Calculated properties

PGaO2S [P4mm, tetragonal] by MGGAC -> computed bandgap energy 0.77 eV
TiMo2Sn [Ama2, orthorhombic] by HSE -> computed bandgap energy 0.00 eV